Formula & Symmetry & Functional & Remark & Result \\
\hline
cristobalite-type BAsO4 & - & G0W0 with the Bethe-Salpeter equation (from r²SCAN) & estimated for the indirect exciton, with the direct one at 7.26 eV & calculated optical band gap (G0W0-BSE) 6.81 eV \\
rhombohedral ErLiS2 & R-3m, No. 166 & harmonic phonons in HSE06 (as a correction to r²SCAN's) & - & ⟨ωph⟩ (HSE06) 190 cm^-1; E_ZPE from HSE06 phonons 35.4 meV atom⁻¹; lowest phonon frequency at cell-doubling wavevectors (HSE06, negative if imaginary) 36 cm^-1; upper limit of the phonon spectrum calculated with HSE06 364 cm^-1; rms vibrational amplitude of lithium along a single axis at 0 K with the HSE06 hybrid functional 0.117 angstrom; HSE06-calculated mean force constant of the lithium sublattice 16 N/m \\